Computed values

At the DFT (r2SCAN) level, the 12 non-hydroxyl O atoms (those within 4 Å of the defect) at interstitial H (charge +1; as a hydroxyl; nearest metals In at 2.3 Å, Ga at 2.4 Å, In at 2.5 Å, Ga at 2.6 Å and Ga at 2.9 Å) in non-crystalline InGaZnO4 (remark: not checked against measurements; a learned potential made the glass; without the cell's charged background, about 0.2 eV higher per unit of positive charge) shows a mean initial-state O 1s core-level shift (CLS) in binding energy vs. the same atoms without the defect of 0.13 eV. According to ωB97M-V/SMD//B3LYP-D4, silicon nitride Si-N hydrolysis (aqueous, H2PO4⁻-assisted, cluster model Si(OH)3-NH2) (extra explicit waters: 3, etchant: 1 M, mechanism: associative) (remark: this method missed its lab check) has a ΔGRC relative to isolated reactants (T = 25 °C) of 12.0 kJ/mol, a ΔG‡(TS1) relative to separated reactants (Si–O formation + 2 H transfers, 25 °C) of 23.0 kJ/mol, a G(adduct intermediate) − G(separated reactants) at 25 °C of -10.7 kJ/mol, a Gibbs free energy change ΔG on going from the separated reactants to the second TS (Si–N scission) at 25 °C of 2.8 kJ/mol and a free energy of the product complex with respect to the isolated reactants at 25 °C of -52.7 kJ/mol. At the DFT (PBEsol) level, an ordered alloy with C substituting for 1 of 8 Si atoms in elemental silicon (Fd-3m) (Si7C (P-43m), uncharged cell, pure shear stress on (111) along [11-2], other stresses zero) (remark: not checked against measurements; earlier instabilities weren't tested) shows a τ_ideal (true shear stress, first peak) of 5.78 GPa, an engineering shear strain at peak shear stress of 21 % and a change in ideal shear strength relative to the pure host of -13.7 %. At the r2SCAN+rVV10//rev-vdW-DF2 level, the reaction Mo(CH2CHCH2)Cp(CO)2* → Mo(CH2CHCH)Cp(CO)2* + H* on Mo(110) precovered with 1.7 CH2CHCH2 per nm² (simulation cell of 1.75 nm² in the surface plane) (remark: the same calculation in rev-vdW-DF2 missed its lab check on clean surfaces' barriers; an adsorbed state may be short-lived) shows an activation energy from the adsorbed reactant of 0.49 eV. At the HSE06 band edges on the r2SCAN+rVV10 line-up level, a short-circuited Ru(0001)/Hf0.5Zr0.5O2(111)/Ru(0001) capacitor with a polar Pca2_1 film (thickness: 6 cation planes, alloy: ordered, electrodes: hcp Ru strained to the film, model: abrupt single-domain, P reference: cubic fluorite, top interface: +1/2 H per outermost cation, P direction: bottom to top) (remark: this method missed its lab check) shows an electron barrier height for polarization directed away from the interface of 2.26 eV, an electron SBH at the interface on the head side of the polarization vector of 2.35 eV, a hole barrier Φh at the interface with negative bound polarization charge of 3.50 eV and a hole SBH at the interface on the head side of the polarization vector of 3.41 eV. At the PBEsol on HSE06 geometries level, a nearest-neighbor F_i–V_Ge pair in zinc-blende Si0.5Ge0.5 (an ordered alloy, charge -1, spin 1, about Cs symmetry, nucleus: Si with 4 Ge at 2.40 to 2.42 Å, 2.42 Å from the atom with the most spin, mean of 2 alike, the higher in isotropic coupling's size of 2 such) (remark: the isotropic part lacks core polarization) shows a ²⁹Si a_iso of -9.71 MHz and an anisotropic HF interaction constant b for ²⁹Si (defined by A∥ = a + 2b) of -2.53 MHz. According to HSE06 on r2SCAN geometries, an In atom (neighbours O at 2.07, 2.08, 2.14, 2.28 and 2.29 Å; nearest metal In at 3.04 Å; 2.19 Å from the defect) at an O vacancy (charge +1; the missing O was bonded to 4 In; nearest metals In at 2.1 Å, In at 2.2 Å, In at 2.4 Å, In at 2.5 Å and Ga at 3.4 Å) in amorphous In-Ga-O with In:Ga = 2:1 (remark: a learned potential made the glass; it may ionize in a larger cell; this form is never the stable one in HSE06) has a s-projected atomic spin population (PAW sphere) of 0.025 electrons, an on-site p spin magnetisation within the PAW radius of 0.017 electrons and an atomic d spin population ρd within the PAW radius of 0.005 electrons. At the RPBE at r2SCAN's lattice level, C on Si's site next to interstitial H in beta-Si3N4 (P63/m) (charge -1, Cs symmetry, local vibrational mode: the 3rd highest of 4 found about its light atoms, a bend or wag of H across its bond to C) (remark: the defect has a further local mode, which wasn't calculated) shows a harm. freq. of 1371 cm⁻¹. At the r2SCAN+rVV10 level, Hf0.5Zr0.5O2 in the tetragonal P42/nmc structure with Sm replacing 6.25% of the cations, charge-balanced by vacancies on 1.56% of the O sites (zero pressure, one Hf15Zr15Sm2O63 SQS) (remark: this method missed its lab check; the tetragonal cell is distorted, and is tetragonal only on average) shows an εr^S (static, mean) of 36.8, a lowest principal static dielectric constant at constant strain of 22.0, an intermediate principal static κ at fixed strain of 40.0 and a largest principal static dielectric constant at fixed strain of 48.5. At the r2SCAN+rVV10 level, the coherent interface of C54 TiSi2(001) with O-terminated α-quartz SiO2(0001) (surface cells 1:1, twist θ = 0.1°, ε(SiO2) = -2.9% and -3.4%, a < b < c) (remark: not checked against measurements; an idealized interface; the partner is strained, as a thick film wouldn't be; the bare oxygen-rich face may have a lower form) shows a work of cleaving inside the TiSi2, leaving its interfacial layer attached of 3.67 J m⁻². At the harmonic transition-state theory on r2SCAN+rVV10//rev-vdW-DF2 level, the reaction H2O* + O* → 2 OH* on W(110) (remark: the same calculation in rev-vdW-DF2 missed its lab check on barriers; a lower minimum lies just before the saddle) shows a common logarithm of the rate constant of the forward reaction in s⁻¹ per site, at 200 °C and unit coverages of 9.4, a common logarithm of the rate constant of the forward reaction in s⁻¹ per site, at 300 °C and unit coverages of 9.9 and a common logarithm of the rate constant of the forward reaction in s⁻¹ per site, at 400 °C and unit coverages of 10.2. At the DD-PBE0 level, interstitial H in amorphous In-Ga-Zn oxide (In:Ga:Zn = 2:1:1) (mean over sites) (remark: a learned potential made the glass; not checked against measurements) shows a position of the (+1/-1) defect level below the bottom of the conduction band (hydride centres only in the -1 state) of -0.66 eV.